DFT results

Formula, Space group, System, Theory, Remark, Result, experiment
a free-standing (011) film of 6 cation layers cut from polar orthorhombic (Pca21) ZrO2, -, "polar axis c, with 1 × (OH⁻ added on the positive face and H⁺ added on the negative face) per 38 Å² cell", HSE06 on r2SCAN+rVV10 geometries, not checked against measurements, "surface energy (mean of both faces, relative to the crystal and free H2O at 0 K) 1.05 J/m^2; relative energy (references: bulk monoclinic P21/c and free H2O, 0 K) 475.9 meV per cation; ΔE_bulk of the parent phase relative to the m-phase (P21/c) 62.7 meV per cation", -
vacuum-separated Hf0.5Zr0.5O2 (100) slab containing 6 cation layers and constructed from the monoclinic structure (space group P21/c), -, "2 H2O adsorbed on each side of the slab per 27 Å² cell, alternating Hf and Zr cation planes", HSE06 on r2SCAN+rVV10 geometries, the same calculation in r2SCAN+rVV10 missed its lab check, "surface energy (mean of both faces, relative to the crystal and free H2O at 0 K) -0.02 J/m^2; E_ads per H2O on the clean slab (negative if exothermic) -1.489 eV", -
vacuum-separated HfO2 (111) slab containing 5 cation layers and constructed from the monoclinic structure (space group P21/c), -, "H2O adsorbed on both faces, 1 per 49 Å² on each", r2SCAN+rVV10, this method missed its lab check, "surface energy (mean of both faces, relative to the crystal and free H2O at 0 K) 1.10 J/m^2; E_ads per H2O on the clean slab (negative if exothermic) -1.896 eV", -
Al(465) surface, Fm-3m, unreconstructed (111) vicinal, LDA on rescaled PBEsol geometries, not checked against measurements, surface energy 1.07 J/m^2, Al (Fm-3m): mean surface energy = 1.14 J/m² (in ultra high vacuum or helium)
"anatase TiO2 (101) (bulk I41/amd, free-standing slab, 4 cation layers)", -, "2×1 slab model with a 39 Å² cross section, 4 H2O added to each of its two faces", one-shot HSE06 on r2SCAN+rVV10 orbitals and geometries, the same calculation in r2SCAN+rVV10 missed its lab check, "surface energy (mean of both faces, relative to the crystal and free H2O at 0 K) -0.52 J/m^2; E_ads per H2O on the clean slab (negative if exothermic) -0.664 eV", -
free-standing β-Ga2O3 (010) slab (C2/m phase) with 10 cation layers, -, "indexing cell 12.2 Å × 3.0 Å × 5.8 Å, HF uptake of 7 per 69 Å² per side", r2SCAN+rVV10, not checked against measurements, "surface energy (mean of both faces, relative to the crystal and free HF at 0 K) -1.05 J/m^2; energy relative to the bulk β (C2/m) phase and free HF at 0 K -225.9 meV per cation; E_ads per HF on the clean slab (negative if exothermic) -1.743 eV", -
Ni2Al3, P-3m1, "(0001) surface, outer planes as cut: Al/Al/Ni/Al at depths of 0.0/1.4/2.5/3.2 Å, axes: 4.0 × 4.0 × 4.9 Å", r2SCAN+rVV10//rev-vdW-DF2, not checked against measurements, surface energy (at mid-range chemical potentials) 2.43 J/m^2, -
TiSi, Pnma, "(101) surface, outer planes as cut: Si/TiSi/Ti/Ti at depths of 0.0/0.4/1.4/1.8 Å, axes: 6.5 × 3.6 × 5.0 Å", optB88-vdW//rev-vdW-DF2, not checked against measurements, surface energy 2.39 J/m^2, -
"free-standing wz-GaN(10-10) (bulk space group P6_3mc, thickness of 8 cation layers)", -, clean surface, LDA on r2SCAN+rVV10 geometries, not checked against measurements, surface energy (mean of both faces) 1.91 J/m^2; energy relative to bulk wurtzite (P63mc) 246.6 meV per cation; vacuum-level difference ΔE_vac between the two sides (absolute value) 0.00 eV, -
isolated Al2O3(100) slab of 6 cation layers built from the θ phase (C2/m), -, "orientation given for a 11.8 × 2.9 × 5.6 Å bulk cell, uncapped film at its equilibrium in-plane lattice constants, areas referred to the as-cut film", PBEsol on r2SCAN+rVV10 geometries, not checked against measurements, "surface energy (mean of both faces) 0.73 J/m^2; energy relative to the bulk α (corundum, R-3c) phase 218.7 meV per cation; energy of the crystal that it was cut from relative to the bulk α (corundum, R-3c) phase 94.7 meV per cation; vacuum-level difference ΔE_vac between the two sides (absolute value) 0.00 eV", -
Si2Zr(110) surface, Cmcm, "outer planes as cut: Si/Si/Si/Si at depths of 0.0/0.7/1.1/1.8 Å, axes: 3.7 × 14.8 × 3.7 Å", optB88-vdW//rev-vdW-DF2, not checked against measurements, surface energy (at mid-range chemical potentials) 1.81 J/m^2, -
Ni2Si(111) surface, Pnma, "outer planes as cut: Ni/Si/Si/Ni2 at depths of 0.0/0.6/0.8/1.0 Å, axes: 5.0 × 3.7 × 7.0 Å", optB88-vdW//rev-vdW-DF2, not checked against measurements, surface energy (at mid-range chemical potentials) 1.96 J/m^2, -
free-standing rock-salt (Fm-3m) MgO(100) slab with 6 cation layers, -, clean surface, PBEsol on r2SCAN+rVV10 geometries, not checked against measurements, surface energy (mean of both faces) 1.00 J/m^2; energy relative to the bulk rock salt (Fm-3m) phase 182.2 meV per cation; vacuum-level difference ΔE_vac between the two sides (absolute value) 0.01 eV, -